Simulation summary

Bi₄Te₂S (space group R-3m, No. 166) / r²SCAN+rVV10 / calculated density: 8.15 g cm⁻³ / energy above the lowest-energy combination of other phases: 7 meV/atom / cohesive energy: 2.85 eV/atom / Fermi-level density of states: 0.02 per eV per atom [experimental value: density 8.44 g/cm³ (joséite-B)]
LiRh6P4 (space group P-6m2) / r2SCAN meta-GGA / calculated density: 8.32 g cm⁻³ / energy above the lowest-energy combination of other phases: 37 meV/atom / cohesive energy: 5.16 eV/atom / Fermi-level density of states: 0.39 per eV per atom
Ca₃CTe (space group Pm-3m, No. 221) / r²SCAN+rVV10 / calculated density: 3.47 g cm⁻³ / cohesive energy: 4.08 eV/atom / Fermi-level density of states: 0.111 per eV per atom
AgLuS₂ (space group P3m1, No. 156) / r²SCAN+rVV10 / calculated density: 6.53 g cm⁻³ / energy above the lowest-energy combination of other phases: 12 meV/atom / cohesive energy: 4.98 eV/atom
LiAlS₂ (lithium aluminum disulfide) (space group I-42d, No. 122) / r2SCAN meta-GGA / calculated density: 2.06 g cm⁻³ / energy above the lowest-energy combination of other phases: -87 meV/atom / cohesive energy: 4.24 eV/atom
MnCoRhGe (space group F-43m, No. 216) / r2SCAN meta-GGA / calculated density: 9.39 g cm⁻³ / cohesive energy: 4.74 eV/atom / Fermi-level density of states: 0.27 per eV per atom
Ta₃GaB₄ (space group P-6m2, No. 187) / r2SCAN meta-GGA / calculated density: 12.25 g cm⁻³ / energy above the lowest-energy combination of other phases: 57 meV/atom / cohesive energy: 7.10 eV/atom / Fermi-level density of states: 0.29 per eV per atom
NaH2F2(BF4) (space group C2) / r²SCAN+rVV10 / calculated density: 2.10 g cm⁻³ / energy above the lowest-energy combination of other phases: 43 meV/atom / cohesive energy: 4.29 eV/atom